Simulation summary

Task: estimate the r2SCAN+rVV10 result for a surface Rh atom (bonded to 9 Rh, and to Cl and Al of the adsorbate; 0.1 Å above the adsorbate-free surface's top heavy atom) beside the adsorbed product of the step AlCl3 → AlCl2* + Cl* on bare (111)-oriented rhodium surface (coverage = 1.01/nm2) (remark: the product may have lower forms).
Answer: min. Rh-Rh bond distance 2.65 angstrom, largest bonded Rh–Rh distance 2.73 angstrom, r(Rh_surf–Cl_ads) 2.46 angstrom and r(Rh_surf–Al_ads) 2.86 angstrom